Relaxed structures from a DFT study of Zn on Al's site at the As core of the 30° Shockley partial in AlAs (F-43m)

They can include metastable forms and reference structures, such as a clean host or a free molecule. Learned potentials proposed many of the starting structures, and made any amorphous part.

The defect in the dipole's cell (Al287As288Zn, charge -2, net moment 1 μB), relaxed in r2SCAN:
576
Lattice="21.4726 -19.6914 0.9582 20.3661 19.6914 -0.876 0 0 16.0645" pbc="T T T"
As 12.51 9.415 -0.378
Al 14.847 10.226 -0.255
Al 28.772 10.244 -0.311
As 17.217 6.14 -0.208
As 24.188 6.133 -0.176
Al 19.54 6.952 -0.175
Al 26.5 6.951 -0.231
As 19.514 9.409 -0.187
As 26.468 9.404 -0.233
Al 21.835 10.226 -0.181
As 14.875 12.691 -0.228
Al 17.209 13.508 -0.152
Al 24.153 13.505 -0.171
Al 24.257 3.677 -0.121
As 21.836 12.682 -0.143
As 17.271 15.968 -0.061
As 24.173 15.955 -0.094
Al 15.24 0.411 0.019
Al 22.074 0.401 0.024
Al 19.606 16.805 -0.036
As 13.004 -0.465 0.082
Al 26.906 -2.862 0.221
Al 13.01 -2.924 0.264
As 29.34 -6.95 0.381
As 31.69 -3.597 0.369
Al 10.749 -6.307 0.459
Al 31.669 -6.083 0.472
As 10.78 -3.905 0.462
As 8.404 -7.011 0.599
Al 6.107 -2.877 0.716
Al 34.046 -2.82 0.827
As 6.157 -0.441 0.886
Al 3.938 0.422 0.964
As 41.257 -0.424 1.074
Al 38.968 0.41 1.135
As 34.209 -0.376 1.227
As 4.249 2.876 1.22
Al 6.627 3.661 1.328
As 6.654 6.14 1.379
Al 34.545 3.748 1.479
As 34.587 6.196 1.515
As 32.236 3.021 1.635
Al 8.997 6.93 1.555
Al 11.344 10.265 1.607
As 9.585 -0.597 1.744
As 11.438 2.809 1.664
As 13.706 6.136 1.705
Al 29.956 7.011 1.658
As 29.94 9.453 1.678
Al 13.75 3.67 1.778
Al 27.723 3.684 1.828
As 20.71 6.136 1.841
As 27.663 6.144 1.771
Al 16.034 6.952 1.787
Al 23.026 6.953 1.832
As 16.023 9.414 1.765
As 22.997 9.408 1.823
Al 18.35 10.229 1.82
Al 25.313 10.229 1.784
As 25.307 12.681 1.818
As 30.078 -0.429 1.918
As 18.461 2.863 1.886
As 25.42 2.86 1.893
Al 20.775 3.678 1.9
As 18.366 12.689 1.857
Al 20.691 13.513 1.876
Al 23.066 16.811 1.942
As 23.257 -0.421 2.037
Al 11.777 0.371 2.007
Al 18.617 0.408 2.042
Al 25.561 0.403 2.003
As 20.741 15.971 1.962
As 16.325 -0.416 2.078
As 18.755 -16.817 2.211
Al 21.075 -15.989 2.177
Al 21.139 -6.149 2.249
As 21.081 -3.692 2.178
Al 16.438 -2.873 2.199
Al 23.396 -2.875 2.181
As 21.144 -13.526 2.251
Al 16.529 -12.69 2.309
Al 23.472 -12.711 2.263
As 16.533 -10.235 2.333
As 23.492 -10.247 2.285
Al 18.846 -9.422 2.286
Al 25.82 -9.432 2.329
As 18.824 -6.964 2.267
As 25.811 -6.969 2.297
Al 14.184 -6.166 2.34
As 14.147 -3.712 2.289
As 28.096 -3.689 2.27
Al 30.42 -2.831 2.306
Al 32.211 0.669 2.303
Al 28.14 -6.148 2.366
Al 9.575 -2.98 2.38
As 30.495 -10.276 2.466
Al 11.9 -9.458 2.46
As 11.89 -7.019 2.484
As 32.839 -6.945 2.512
Al 7.249 -6.174 2.62
Al 35.183 -6.159 2.728
As 7.259 -3.734 2.68
As 35.239 -3.698 2.816
Zn 7.497 0.419 2.776
Al 37.594 -2.886 2.914
As 2.828 -0.419 2.978
Al 0.549 0.416 3.035
As 37.811 -0.432 3.122
Al 35.513 0.372 3.219
As 7.834 2.821 3.305
As 35.663 2.854 3.447
Al 33.433 7 3.543
Al 10.165 3.597 3.6
As 10.19 6.089 3.586
As 12.517 9.424 3.638
Al 31.143 3.827 3.676
As 31.103 6.259 3.664
Al 12.511 6.946 3.69
Al 28.781 10.258 3.7
As 14.949 2.86 3.824
As 28.887 2.861 3.825
As 17.214 6.136 3.809
As 24.193 6.138 3.838
Al 19.538 6.951 3.843
Al 26.504 6.964 3.782
As 19.518 9.41 3.829
As 26.474 9.418 3.782
Al 14.849 10.237 3.762
Al 21.84 10.232 3.835
As 14.871 12.703 3.79
Al 24.17 13.52 3.842
As 21.948 2.859 3.918
Al 17.273 3.676 3.876
Al 24.254 3.68 3.893
As 21.85 12.69 3.871
Al 17.205 13.513 3.868
As 24.222 15.975 3.918
As 26.689 -0.421 4.045
Al 15.104 0.407 4.049
Al 22.09 0.404 4.033
Al 28.992 0.383 3.963
As 17.261 15.973 3.964
Al 19.596 16.806 3.984
As 12.802 -0.431 4.119
As 19.793 -0.417 4.052
As 22.223 -16.812 4.176
Al 17.6 -15.996 4.234
Al 24.566 -15.996 4.19
As 17.605 -3.694 4.21
As 24.575 -3.696 4.212
Al 19.909 -2.873 4.177
Al 26.896 -2.868 4.246
As 17.67 -13.53 4.302
As 24.631 -13.528 4.27
Al 19.987 -12.708 4.266
Al 26.97 -12.716 4.337
As 20.003 -10.245 4.292
As 26.996 -10.244 4.349
Al 22.324 -9.429 4.289
As 15.353 -6.972 4.34
As 22.307 -6.968 4.266
Al 24.631 -6.154 4.291
Al 17.659 -6.149 4.276
Al 12.956 -2.884 4.279
As 13.07 -10.251 4.445
Al 15.375 -9.424 4.352
As 29.345 -6.947 4.398
As 31.705 -3.588 4.381
Al 29.332 -9.427 4.451
Al 10.702 -6.153 4.472
Al 31.674 -6.079 4.486
As 10.66 -3.69 4.464
As 8.4 -6.988 4.61
Al 6.175 -2.849 4.74
Al 34.083 -2.851 4.83
As 6.381 -0.41 4.83
Al 32.28 0.668 4.892
Al 4.093 0.4 4.958
As 41.212 -0.422 5.103
Al 38.92 0.411 5.17
As 4.272 2.87 5.224
As 34.416 -0.443 5.263
Al 6.64 3.669 5.275
As 6.663 6.144 5.391
Al 34.568 3.754 5.478
As 34.595 6.201 5.531
Al 9.006 6.93 5.561
Al 11.346 10.267 5.622
As 11.409 2.811 5.68
As 32.279 2.999 5.655
As 13.701 6.129 5.723
Al 29.95 7.024 5.688
As 29.937 9.465 5.698
Al 13.735 3.659 5.801
Al 27.714 3.69 5.816
As 27.66 6.15 5.783
Al 16.03 6.948 5.803
Al 23.027 6.951 5.847
As 16.022 9.412 5.779
As 22.996 9.407 5.839
Al 18.351 10.228 5.835
Al 25.311 10.226 5.801
As 25.303 12.677 5.838
As 18.461 2.863 5.902
As 25.412 2.861 5.905
Al 20.776 3.677 5.916
As 20.71 6.135 5.857
As 18.371 12.688 5.87
Al 20.696 13.514 5.887
Al 23.078 16.816 5.942
As 30.274 -0.363 5.961
Al 18.611 0.407 6.036
Al 25.527 0.404 6.033
As 20.752 15.972 5.97
As 16.317 -0.417 6.053
As 23.232 -0.423 6.063
Al 11.631 0.383 6.136
As 18.744 -16.817 6.228
Al 21.068 -15.99 6.192
As 21.076 -3.693 6.199
Al 16.425 -2.872 6.203
Al 23.39 -2.877 6.201
As 21.142 -13.526 6.266
Al 16.535 -12.686 6.325
Al 23.47 -12.707 6.276
As 23.494 -10.242 6.3
Al 18.847 -9.42 6.304
Al 25.824 -9.426 6.346
As 18.821 -6.963 6.287
As 25.82 -6.961 6.313
Al 14.178 -6.157 6.346
Al 21.137 -6.15 6.268
As 14.13 -3.705 6.281
As 28.122 -3.667 6.283
Al 30.45 -2.794 6.318
As 16.534 -10.231 6.353
As 11.878 -6.998 6.448
Al 28.151 -6.133 6.381
As 30.498 -10.277 6.482
Al 11.894 -9.44 6.452
As 32.837 -6.943 6.529
Al 7.246 -6.189 6.644
Al 9.552 -2.956 6.568
As 7.248 -3.755 6.722
Al 35.18 -6.157 6.754
As 35.227 -3.695 6.858
Al 37.58 -2.879 6.941
As 2.859 -0.411 6.939
Al 7.4 0.398 6.93
As 9.583 -0.58 6.956
Al 0.573 0.417 7.017
As 37.763 -0.42 7.177
Al 35.465 0.433 7.305
As 7.781 2.84 7.316
As 35.663 2.892 7.474
Al 10.162 3.58 7.625
As 10.174 6.075 7.604
Al 33.428 7.006 7.554
Al 31.121 3.763 7.666
As 31.112 6.213 7.668
Al 12.501 6.936 7.706
As 12.512 9.417 7.654
Al 28.773 10.252 7.72
As 14.959 2.857 7.839
As 28.853 2.885 7.83
As 17.216 6.141 7.825
Al 26.5 6.953 7.801
As 19.517 9.411 7.846
As 26.469 9.408 7.799
Al 14.848 10.228 7.777
As 14.877 12.693 7.804
Al 29.026 0.436 7.913
As 21.946 2.857 7.936
Al 17.273 3.682 7.891
Al 24.256 3.678 7.911
As 24.188 6.134 7.856
Al 19.539 6.953 7.858
Al 21.838 10.231 7.851
As 21.844 12.688 7.889
Al 17.211 13.51 7.88
Al 24.162 13.515 7.858
As 24.194 15.971 7.937
As 26.726 -0.411 8.03
As 17.276 15.969 7.971
Al 19.612 16.806 7.994
As 12.925 -0.437 8.117
As 19.761 -0.416 8.072
Al 15.182 0.403 8.063
Al 22.066 0.401 8.056
As 22.23 -16.811 8.184
Al 24.572 -15.993 8.187
As 17.587 -3.689 8.224
As 24.584 -3.691 8.224
Al 19.895 -2.872 8.192
Al 17.608 -15.989 8.256
As 17.673 -13.525 8.32
As 24.633 -13.527 8.28
Al 19.99 -12.706 8.283
Al 26.971 -12.72 8.347
As 20.007 -10.244 8.307
Al 22.328 -9.428 8.305
As 22.313 -6.967 8.281
Al 24.636 -6.15 8.305
Al 17.648 -6.145 8.291
Al 12.975 -2.894 8.298
Al 26.907 -2.862 8.254
As 26.996 -10.248 8.365
Al 15.364 -9.419 8.367
As 15.337 -6.964 8.355
As 29.341 -6.951 8.415
As 31.691 -3.597 8.402
As 13.052 -10.233 8.455
Al 29.331 -9.431 8.466
Al 10.739 -6.251 8.497
Al 31.67 -6.083 8.505
As 10.736 -3.842 8.503
As 8.405 -7.003 8.629
Al 6.139 -2.869 8.754
Al 34.046 -2.82 8.859
As 6.213 -0.407 8.927
Al 3.957 0.424 8.994
As 41.267 -0.423 9.106
Al 38.974 0.41 9.167
As 4.239 2.88 9.246
As 34.207 -0.376 9.259
Al 6.607 3.668 9.314
As 6.655 6.14 9.411
Al 34.545 3.748 9.509
As 34.587 6.197 9.543
Al 9.002 6.924 9.581
Al 11.344 10.262 9.639
As 11.426 2.808 9.696
As 32.236 3.021 9.666
As 13.702 6.132 9.738
Al 29.956 7.013 9.689
As 29.94 9.455 9.708
Al 13.743 3.665 9.811
As 27.664 6.145 9.802
Al 16.031 6.949 9.819
As 16.021 9.412 9.797
Al 25.31 10.225 9.816
As 30.078 -0.429 9.95
As 18.456 2.861 9.919
As 25.42 2.86 9.924
Al 20.771 3.676 9.932
Al 27.723 3.685 9.859
As 20.707 6.134 9.873
Al 23.024 6.95 9.864
As 22.994 9.406 9.856
Al 18.349 10.229 9.852
As 18.367 12.689 9.889
As 25.302 12.676 9.851
Al 20.693 13.513 9.907
Al 25.561 0.403 10.033
As 20.745 15.972 9.994
Al 23.072 16.809 9.97
As 9.534 -0.598 10.053
As 16.299 -0.415 10.115
As 23.256 -0.421 10.065
Al 11.71 0.375 10.088
Al 18.598 0.406 10.074
As 18.758 -16.817 10.243
Al 21.078 -15.99 10.206
As 21.08 -3.692 10.207
Al 16.423 -2.871 10.232
Al 23.395 -2.876 10.212
As 21.145 -13.527 10.282
Al 16.529 -12.69 10.339
Al 23.472 -12.712 10.291
As 23.492 -10.248 10.316
Al 18.846 -9.422 10.316
As 18.823 -6.964 10.295
As 25.811 -6.97 10.329
Al 21.139 -6.15 10.28
As 14.127 -3.699 10.318
As 28.097 -3.689 10.302
Al 30.42 -2.831 10.338
Al 32.21 0.669 10.334
As 16.533 -10.235 10.361
Al 25.821 -9.433 10.361
Al 14.175 -6.154 10.373
Al 28.14 -6.149 10.398
As 30.495 -10.281 10.499
Al 11.895 -9.443 10.49
As 11.879 -7 10.516
As 32.839 -6.947 10.544
Al 9.556 -2.961 10.485
Al 7.245 -6.194 10.653
As 7.253 -3.756 10.722
Al 35.183 -6.16 10.76
As 35.238 -3.699 10.848
Al 37.594 -2.887 10.944
Al 7.511 0.397 10.903
As 2.844 -0.419 11.009
Al 0.556 0.415 11.067
As 37.81 -0.432 11.15
Al 35.512 0.372 11.249
As 7.798 2.835 11.331
As 35.664 2.854 11.477
Al 10.172 3.576 11.637
As 10.177 6.071 11.623
Al 33.434 6.997 11.57
Al 31.143 3.826 11.707
As 31.103 6.258 11.694
Al 12.503 6.932 11.723
As 12.511 9.414 11.671
Al 28.782 10.248 11.733
As 17.21 6.132 11.842
Al 26.503 6.961 11.814
As 26.473 9.415 11.814
Al 14.844 10.231 11.794
As 14.868 12.698 11.822
As 14.943 2.851 11.858
As 21.948 2.858 11.948
As 28.887 2.86 11.856
Al 17.267 3.671 11.91
Al 24.255 3.679 11.924
As 24.192 6.136 11.87
Al 19.535 6.948 11.875
As 19.515 9.408 11.861
Al 21.837 10.229 11.868
As 21.847 12.688 11.905
Al 17.203 13.51 11.899
Al 24.167 13.514 11.876
Al 28.992 0.383 11.994
As 17.258 15.97 11.995
As 24.211 15.973 11.957
Al 19.592 16.804 12.014
As 19.796 -0.419 12.075
As 26.688 -0.421 12.075
Al 15.092 0.398 12.104
Al 22.092 0.403 12.061
As 22.222 -16.812 12.209
Al 24.561 -15.992 12.22
As 17.606 -3.697 12.234
As 24.575 -3.696 12.243
Al 19.909 -2.875 12.205
As 12.779 -0.431 12.199
Al 17.601 -15.996 12.265
As 17.67 -13.53 12.332
As 24.629 -13.526 12.303
Al 19.986 -12.709 12.297
As 20.002 -10.246 12.322
Al 22.324 -9.43 12.32
As 22.307 -6.969 12.297
Al 17.66 -6.152 12.304
Al 24.631 -6.154 12.322
Al 12.954 -2.883 12.325
Al 26.896 -2.868 12.277
Al 26.967 -12.717 12.368
As 26.996 -10.246 12.382
Al 15.375 -9.426 12.38
As 15.354 -6.974 12.364
As 29.344 -6.949 12.43
As 31.704 -3.589 12.413
As 13.07 -10.255 12.467
Al 29.332 -9.43 12.483
Al 10.703 -6.163 12.526
Al 31.674 -6.08 12.519
As 10.661 -3.7 12.544
As 8.401 -6.999 12.644
Al 6.171 -2.894 12.77
Al 34.083 -2.852 12.862
As 6.365 -0.432 12.916
Al 32.279 0.668 12.922
Al 4.058 0.408 13.011
As 41.206 -0.422 13.128
Al 38.915 0.411 13.198
As 34.415 -0.443 13.293
As 4.257 2.871 13.262
Al 6.615 3.671 13.337
As 6.658 6.142 13.424
Al 34.568 3.753 13.509
As 34.595 6.2 13.56
Al 9.003 6.926 13.598
As 11.39 2.779 13.731
As 32.279 2.999 13.687
Al 29.95 7.019 13.72
As 29.938 9.458 13.731
Al 11.344 10.263 13.655
Al 13.728 3.642 13.835
Al 27.714 3.688 13.848
As 13.691 6.114 13.758
As 27.659 6.147 13.815
Al 16.023 6.939 13.835
As 16.016 9.404 13.811
Al 25.309 10.22 13.833
As 18.465 2.861 13.932
As 25.412 2.86 13.937
Al 20.778 3.677 13.947
As 20.71 6.134 13.888
Al 23.027 6.949 13.878
As 22.994 9.404 13.871
Al 18.346 10.223 13.867
As 18.365 12.683 13.902
As 25.298 12.67 13.872
Al 20.69 13.509 13.92
As 30.273 -0.363 13.993
As 20.74 15.968 14.002
Al 23.063 16.81 13.981
As 16.347 -0.424 14.077
As 23.234 -0.424 14.092
Al 18.632 0.407 14.064
Al 25.529 0.403 14.064
Al 21.067 -15.989 14.226
As 21.077 -3.694 14.228
Al 16.44 -2.88 14.235
Al 23.391 -2.877 14.231
As 18.743 -16.816 14.26
As 21.14 -13.525 14.298
Al 23.467 -12.706 14.31
As 23.493 -10.242 14.332
Al 18.847 -9.421 14.335
As 18.823 -6.965 14.317
As 25.819 -6.961 14.344
Al 21.138 -6.151 14.299
As 14.149 -3.721 14.307
As 28.121 -3.667 14.314
Al 11.644 0.364 14.262
Al 16.535 -12.688 14.355
As 16.534 -10.234 14.382
Al 25.823 -9.426 14.378
Al 14.188 -6.173 14.377
Al 28.15 -6.134 14.413
Al 30.45 -2.794 14.35
As 30.495 -10.281 14.514
Al 11.9 -9.465 14.481
As 11.894 -7.028 14.478
As 32.835 -6.946 14.561
Al 7.244 -6.211 14.675
Al 9.545 -3.014 14.654
Al 35.178 -6.159 14.786
As 7.236 -3.776 14.763
As 35.225 -3.697 14.89
Al 37.578 -2.879 14.972
As 2.831 -0.416 14.977
Al 0.552 0.419 15.047
Al 7.348 0.409 15.037
As 37.761 -0.42 15.207
As 9.545 -0.615 15.272
Al 35.464 0.434 15.336
As 7.774 2.842 15.362
As 35.662 2.892 15.506
As 10.17 6.077 15.642
Al 33.43 6.997 15.587
Al 10.16 3.586 15.674
Al 31.121 3.76 15.699
As 31.112 6.21 15.701
Al 12.5 6.934 15.74
Al 29.026 0.435 15.946
As 14.966 2.857 15.87
As 28.853 2.884 15.863
Al 17.281 3.683 15.921
As 21.948 2.857 15.968
As 19.773 -0.417 16.103
As 26.725 -0.412 16.063
As 22.225 -16.811 16.219
Al 24.568 -15.994 16.239
Al 19.903 -2.873 16.224
Al 17.607 -15.988 16.289
As 24.63 -13.527 16.314
Al 19.988 -12.706 16.316
As 20.006 -10.244 16.34
Al 22.327 -9.427 16.338
As 22.312 -6.966 16.313
Al 17.654 -6.15 16.324
Al 24.635 -6.15 16.337
As 17.598 -3.694 16.256
As 24.583 -3.691 16.257
As 17.672 -13.525 16.352
Al 26.968 -12.72 16.386
As 26.995 -10.248 16.396
Al 15.368 -9.427 16.399
As 15.345 -6.973 16.387
As 13.056 -10.245 16.489
Al 29.329 -9.43 16.499
